Computed values

compound & space group & experimental value & theory & result \\
\hline
monoclinic Bi2AlS4I & C2/m & - & r²SCAN shifted to the HSE06 gap with spin–orbit coupling & refractive index at 589 nm (at 26° from c) 3.33; refractive index at 589 nm (along b) 3.63; refractive index at 589 nm (at 53° from a) 4.00 \\
triclinic C26H30Cu2N4O10 & P-1 & - & r²SCAN+rVV10 shifted to the HSE06 gap & refractive index at 589 nm (at 26° from b) 1.54; refractive index at 589 nm (at 27° from a) 1.71; refractive index at 589 nm (at 40° from c) 1.72 \\
trigonal BaAcNpO6 & P-31c & - & r²SCAN shifted to the HSE06 gap with spin–orbit coupling & refractive index at 589 nm (across c) 2.09; refractive index at 589 nm (along c) 1.93 \\
Na3PaPu2N6 & C2/m & - & r²SCAN shifted to the HSE06 gap & refractive index at 589 nm (along b) 1.00; refractive index at 589 nm (at 37° from a) 2.28; refractive index at 589 nm (at 48° from c) 4.76 \\
monoclinic CsCuRuF6 & C2/c & - & r²SCAN shifted to the HSE06 gap & refractive index at 589 nm (nearly perpendicular to the ab plane) 1.83; refractive index at 589 nm (at 7° from a) 2.34; refractive index at 589 nm (along b) 2.39 \\
tetragonal CaCeO2Te & I4mm & - & r²SCAN shifted to the HSE06 gap with spin–orbit coupling & refractive index at 589 nm (across c) 2.17; refractive index at 589 nm (along c) 2.82 \\
TlAlSiO4 & Pnma & TlAlSiO4 (phase not stated): refractive index 1.78 (at 589 nm, middle principal value) & r²SCAN shifted to the HSE06 gap & refractive index at 589 nm (along a) 1.81; refractive index at 589 nm (along b) 1.78; refractive index at 589 nm (along c) 1.79 \\
rhombohedral KBa2IO6 & R-3 & - & r²SCAN shifted to the HSE06 gap & refractive index at 589 nm (across c) 1.84; refractive index at 589 nm (along c) 1.83 \\
orthorhombic TiSnO4 & Cmmm & - & r²SCAN shifted to the HSE06 gap & refractive index at 589 nm (along a) 2.20; refractive index at 589 nm (along b) 2.14; refractive index at 589 nm (along c) 2.35 \\
monoclinic Cs3LiPu2S6 & C2/m & - & r²SCAN+rVV10 shifted to the HSE06 gap & refractive index at 589 nm (nearly perpendicular to the ab plane) 2.31; refractive index at 589 nm (at 32° from b) 2.71; refractive index at 589 nm (at 32° from a) 3.00 \\
triclinic C29H29NO8S2 & P1 & - & r²SCAN+rVV10 shifted to the HSE06 gap & refractive index at 589 nm (nearly perpendicular to the bc plane) 1.64; refractive index at 589 nm (at 40° from b) 1.74; refractive index at 589 nm (at 33° from c) 1.81 \\
Fe(H2PO4)3 & R-3c & - & r²SCAN+U shifted to the HSE06 gap & refractive index at 589 nm (across c) 1.54; refractive index at 589 nm (along c) 1.55 \\
monoclinic K2TaCl4F2 & C2/m & - & r²SCAN+rVV10 shifted to the HSE06 gap & refractive index at 589 nm (at 6° from a) 1.64; refractive index at 589 nm (along b) 1.79; refractive index at 589 nm (nearly perpendicular to the ab plane) 1.79 \\
Na2PdIrF8 & P-1 & - & r²SCAN shifted to the HSE06 gap & refractive index at 589 nm (at 40° from a) 1.58; refractive index at 589 nm (at 44° from b) 1.69; refractive index at 589 nm (nearly perpendicular to the ab plane) 1.81 \\
PbCd(CO3)2 & R-3 & - & r²SCAN shifted to the HSE06 gap & refractive index at 589 nm (across c) 1.93; refractive index at 589 nm (along c) 1.73 \\
triclinic C6H14S2Te & P-1 & - & r²SCAN+rVV10 shifted to the HSE06 gap & refractive index at 589 nm (nearly perpendicular to the bc plane) 1.78; refractive index at 589 nm (at 5° from c) 1.99; refractive index at 589 nm (at 6° from b) 2.17 \\
trigonal BaCoV2O8 & P-3 & - & r²SCAN+U shifted to the HSE06 gap & refractive index at 589 nm (across c) 2.44; refractive index at 589 nm (along c) 2.38 \\
orthorhombic Y2PoSe2 & Immm & - & r²SCAN+rVV10 shifted to the HSE06 gap & refractive index at 589 nm (along a) 3.34; refractive index at 589 nm (along b) 2.81; refractive index at 589 nm (along c) 3.18 \\
hexagonal SnAt2 & P6_3mc & - & r²SCAN shifted to the HSE06 gap with spin–orbit coupling & refractive index at 589 nm (across c) 4.15; refractive index at 589 nm (along c) 3.66 \\
triclinic C10H6Cl4GaNSe2 & P-1 & - & r²SCAN+rVV10 shifted to the HSE06 gap & refractive index at 589 nm (at 32° from a) 1.75; refractive index at 589 nm (at 25° from c) 2.34; refractive index at 589 nm (at 31° from b) 3.18 \\
hexagonal NaNbSe2 & P6_3/mmc & - & r²SCAN shifted to the HSE06 gap & refractive index at 589 nm (across c) 4.40; refractive index at 589 nm (along c) 3.07 \\
orthorhombic LaZr2F11 & Ibam & - & r²SCAN shifted to the HSE06 gap & refractive index at 589 nm (along a) 1.51; refractive index at 589 nm (along b) 1.52; refractive index at 589 nm (along c) 1.50 \\
tetragonal CaEuH2I2 & P4mm & - & r²SCAN+rVV10 shifted to the HSE06 gap & refractive index at 589 nm (across c) 2.16; refractive index at 589 nm (along c) 2.12 \\
monoclinic Ga2TeSeS & Cc & - & r²SCAN+rVV10 shifted to the HSE06 gap & refractive index at 589 nm (at 9° from a) 2.82; refractive index at 589 nm (along b) 2.88; refractive index at 589 nm (nearly perpendicular to the ab plane) 2.92 \\